Computed values

With binary-encounter-Bethe (BEB) theory on G0W0 levels//ωB97X-D3(BJ), we obtain for gaseous MnI(CO) (name: carbonyliodomanganese) (remark: not checked against measurements) a total electron-impact ionization cross section at 8 eV of 0.0437 Å², a total electron-impact ionization cross section at 10 eV of 0.423 Å², a total electron-impact ionization cross section at 12 eV of 1.60 Å², a total electron-impact ionization cross section at 15 eV of 3.41 Å², a total electron-impact ionization cross section at 20 eV of 5.96 Å² and a total electron-impact ionization cross section at 30 eV of 9.43 Å². With HSE06 ΔSCF on r2SCAN geometries, we obtain for a Zn atom (with a share of the trapped electrons; neighbours O at 1.95, 1.96 and 2.34 Å; nearest metal In at 2.53 Å; 0.93 Å from the defect) at an O vacancy with one H 2.9 Å away (charge -1; as H on metal; the missing O was bonded to 2 In and 2 Ga; the metals nearest to the vacant site are Zn at 0.9 Å, In at 2.2 Å, In at 2.4 Å, Ga at 2.6 Å and Zn at 3.4 Å) in non-crystalline In–Ga–Zn oxide with [In]:[Ga]:[Zn] = 2:3:1 (remark: not checked against measurements; a learned potential made the glass; metals trap two of the electrons, and in HSE06 such forms are almost never as stable as charge +1; without the cell's charged background, about 0.2 eV higher per unit of positive charge) a Zn 2p core-level shift (CLS) from the mean Zn binding energy in the pristine film of 0.26 eV.